{"compound": "low-density a-InGaZnO4 (ρ = 5.53 g/cm³)", "system": "In atom (bonded to 6 O; 3.62 Å from the defect) at an O vacancy holding two H (charge +2; as one H on metal and a hydroxyl; the missing O was bonded to 2 In and 2 Zn; nearest metals In at 1.9 Å, In at 2.1 Å, Zn at 2.4 Å, Zn at 3.1 Å and Ga at 3.6 Å)", "method": "LAK on r2SCAN geometries", "remark": "such values missed their lab check, which had only other elements; a learned potential made the glass", "¹¹⁵In nuclear quadrupole coupling constant (C_Q) [MHz]": 121}